{"compound": "Co₃Ag₂Cu₂", "space_group": "C2/m", "method": "MACE-MPA-0 (machine-learned potential)", "bulk modulus B_0 [GPa]": 120}
{"compound": "RbBe₄As₂P", "space_group": "C2/m", "method": "SevenNet-0 (machine-learned potential)", "bulk modulus B_0 [GPa]": 44}
{"compound": "Ti₂P", "space_group": "Pnma", "method": "PET-OMat-S (machine-learned potential)", "bulk modulus B_0 [GPa]": 152}
{"compound": "Zn2Hg2SSe3", "space_group": "P3m1", "system": "on the lattice of Cd2Hg2SSe3", "method": "PET-MAD-S 1.6 (machine-learned potential)", "bulk modulus B_0 [GPa]": 31}